Calculated properties

Crystal	Symmetry	Case	Method	Remark	Result	experiment
L12 Pd3Au	Pm-3m	-	DFT (PBE)	-	mass density 13.38 g/cm^3; average distance from each atom to its closest neighbor 2.829 angstrom; a-axis lattice constant 4.001 angstrom; mean interatomic distance between palladium and its 12 nearest neighbouring atoms 2.829 angstrom; mean interatomic distance between gold and its 12 nearest neighbouring atoms 2.829 angstrom	-
(110)-oriented rocksalt stannous selenide surface	-	19.2 Å slab	DFT (PBE)	-	work function φ 4.11 eV	SnSe (Pnma): work function = 3.9 eV
tetragonal WSi2	I4/mmm	neutral O interstitial, 27-atom cell	DFT (PBE)	-	largest atomic shift in the host crystal 0.262 angstrom	-
CsBe2BO3F2	R32	neutral V_B, relative to the pure elements, supercell of 36 atoms	rSCAN	doubtful: it includes the strain energy of another functional's geometry	ΔE_f 12.19 eV	-
InGaSe2	R3m	sheet, 1 layer	HSE06@PBE	doubtful	electron affinity χ 3.97 eV	-
In2NSb	R3m	(11-20) surface, 7.8 Å film	DFT (PBEsol)	-	specific surface energy 0.25 J/m2	-
(11-20)-oriented WC-type molybdenum monophosphide surface	-	4.8 Å slab	DFT (PBEsol)	-	density of states within about 0.2 eV of the Fermi energy 0.419 states/eV per atom	-
Mg2SnZnO4	Cmmm	-	DFT (r2SCAN)	-	mean interatomic distance between tin and its 6 nearest neighbouring atoms 2.386 angstrom	-
WMoS2Te2	P3m1	Fe_W, 1 in every 4 substituted	rev-vdW-DF2	-	net magnetic moment of the simulation cell (spin only) 2.003 Bohr magnetons; maximum local spin moment 1.880 Bohr magnetons	-
(10-10)-oriented HfTa2O6 surface	P-3m1	9.4 Å slab	DFT (r2SCAN)	-	work function φ 4.16 eV	-
MgCd2Zn3O6	Cm	neutral Cd_Zn (site 1 of 3), relative to the pure elements, supercell of 36 atoms	DFT (r2SCAN)	-	ΔE_f 1.10 eV	-
(001)-oriented Na2CdSnS4 surface	I-42m	16.4 Å slab	DFT (PBEsol)	-	average distance from each atom to its closest neighbor 2.567 angstrom; slab thickness d between the centres of the outermost atoms 15.98 angstrom; minimum nearest-neighbour distance 2.395 angstrom	-
(100)-oriented NiCu2 surface	Immm	5.0 Å slab	DFT (PBEsol)	-	specific surface energy 2.23 J/m2	-
AuSn4	-	(001) film, about 10 Å thick	DFT (PBE)	-	work function φ 4.29 eV	-
(100)-oriented Mg5Se2Te3 surface	C2/m	13.7 Å slab	DFT (r2SCAN)	-	specific surface energy 0.39 J/m2	-
(11-20)-oriented In3NAsSb surface	P3m1	6.3 Å slab	DFT (PBE)	-	specific surface energy 0.26 J/m2	-